Computed values

Within optB88-vdW//r2SCAN+rVV10, the reaction LaCp3 → La(C5H5)2* + C5H5* (LaCp3 = tris(cyclopentadienyl)lanthanum) on clean TiN(100) (1.16 nm² cell) (remark: not checked against measurements; the path was followed in a higher electronic state) is found to have a reaction energy to the adsorbed products, relative to the separated reactants of -1.00 eV.

The reaction Hf(NMe2)4 → C8H23HfN4* + H* (by C-H scission; Hf(NMe2)4 = tetrakis(dimethylamido)hafnium) at a full inhibitor layer of aniline (bound by aniline → C6H6N* + ½ H2; 2.7 per nm²), less one molecule per cell, on bare tungsten(110) (1.48 nm² cell, gas at 10 Pa) was studied in transition-state theory on r2SCAN+rVV10 (remark: not checked against measurements; assumes that the H is carried off; with estimated vibrations), where its log10(net TOF / s⁻¹) at 150 °C, without competing reactions equals -0.6, its log10(net TOF / s⁻¹) at 250 °C, without competing reactions equals -1.8 and its log10(net TOF / s⁻¹) at 350 °C, without competing reactions equals -2.6.

Within transition-state theory on r2SCAN+rVV10, the reaction Hf(OtBu)4 → Hf(OtBu)3* + OtBu* (Hf(OtBu)4 = tetrakis(tert-butoxo)hafnium) on bare amorphous HfO2 (1.19 nm² cell, gas at 10 Pa) (remark: this method missed its lab check on sticking probabilities; crowded by its periodic images; one patch of a glass that a learned potential made) is found to have an Arrhenius activation energy of the reaction from the adsorbed state at 250 °C of 0.47 eV, a log₁₀ of the Arrhenius prefactor for the surface reaction starting from the adsorbed state, in s⁻¹, at 250 °C of 12.5, a lg(k/s⁻¹) for the reaction starting from the adsorbed state, 250 °C of 7.9, a log kb (base 10, backward reaction, s⁻¹) at 250 °C of 7.1 and a log10 of the forward rate per site in s⁻¹ at 250 °C, ignoring the reverse reaction of 4.0.

Within r2SCAN+rVV10, an inhibitor layer of (tert-butyl)(dimethylamino)dimethylsilane (bound by SiMe2(tBu)(NMe2) → SiC8H20N* + ½ H2) on bare ruthenium(0001) (1.57 nm² cell) (remark: this method missed its lab check on layers' densities and losses) is found to have a reaction energy per additional molecule on increasing the coverage from 0 to 0.6 nm⁻² of -1.62 eV.

Within transition-state theory on optB88-vdW//r2SCAN+rVV10, SiH3(NSi2H6) adsorbed on a full inhibitor layer of aniline (bound by aniline → C6H6N* + ½ H2; 5.4 per nm²) on bare copper(111) (1.48 nm² cell, gas at 10 Pa) (remark: not checked against measurements; with estimated vibrations) is found to have a log₁₀ of the equilibrium fractional surface coverage of the undissociated molecule at 250 °C, reactions excluded of -8.0.

Within optB88-vdW//r2SCAN+rVV10, TiBr4 adsorbed on a full inhibitor layer of (dimethylamino)trimethylsilane (bound by SiMe3(NMe2) + H* → SiC3H9* + C2H7N; 2.8 per nm²) on a-SiO2 (4.1 OH/nm²) (1.45 nm² cell) (remark: not checked against measurements; one patch of a glass that a learned potential made; the slab has a lower form) is found to have an adsorption energy of the intact molecule, negative when bound of -0.66 eV.